ordered In0.5Al0.5P in P-4m2, Al-site Bi by HSE -> nearest-neighbour Bi–P distance, charge state +2 2.58 Å, bismuth displacement from the lattice site in the +2 charge state 0.01 Å, nearest-neighbour Bi–P distance, charge state +1 2.66 Å, bismuth displacement from the lattice site in the +1 charge state 0.01 Å, nearest-neighbour Bi–P distance, charge state 0 2.71 Å, bismuth displacement from the lattice site in the 0 charge state 0.01 Å